1. Li11TiAs5 (Cm): r²SCAN (remark: without LO-TO splitting) highest zone-center phonon 488 cm-1
2. BaCaZr2O6 (Imm2): r²SCAN (remark: without LO-TO splitting) highest zone-center phonon 783 cm-1
3. Y2ZrO5 (P2_1/c): r²SCAN (remark: without LO-TO splitting) highest zone-center phonon 742 cm-1
4. Ca2MgO3 (P-3m1): r2SCAN0 (remark: without LO-TO splitting) highest zone-center phonon 590 cm-1
5. Cu2Ta4O11 (C2/c): HSE (remark: without LO-TO splitting) highest zone-center phonon 919 cm-1
6. Sr6ScAl(BO3)6 (R-3): r2SCANh (remark: without LO-TO splitting) highest zone-center phonon 1357 cm-1
7. ZnMo2O7 (P2_1): r²SCAN (remark: without LO-TO splitting) highest zone-center phonon 988 cm-1
8. Ba5Bi2O2 (Ima2): r²SCAN (remark: without LO-TO splitting) highest zone-center phonon 333 cm-1
9. LiNbO3-type ZnTiO3 (R3c): r2SCANh (remark: without LO-TO splitting) highest zone-center phonon 801 cm-1
10. In3AlP4 (P-43m): HSEsol (remark: without LO-TO splitting) highest zone-center phonon 407 cm-1
11. Sc3Al5O12 (R-3): r²SCAN (remark: without LO-TO splitting) highest zone-center phonon 764 cm-1
12. In2TeO6 (P321): r2SCANh (remark: without LO-TO splitting) highest zone-center phonon 791 cm-1